## Ga2V2O7 (010) surface (space group C2/m, No. 12), 4.3 Å film
LDA results
remark: doubtful: it includes the strain energy of another functional's geometry
surface formation energy: 1.31 J m-2

## V5MoMn4 (101) surface (space group P4/mmm, No. 123), 5.6 Å film
MACE-MPA-0 (machine-learned potential) results
surface formation energy: 3.03 J m-2

## Ta2NbSbO10 (space group Cm, No. 8), point defect N_O (site 2 of 8), 5% N
SCAN results
total spin moment m_s of the cell: 1 μB
maximum site-projected spin moment: 0.578 μB

## NiAu2 (space group I4/mmm, No. 139)
r2SCAN results
calculated band gap: 0.00 eV